[DFT-HSE06] H6Si2O in Cmc2_1: calculated band gap = 6.16 eV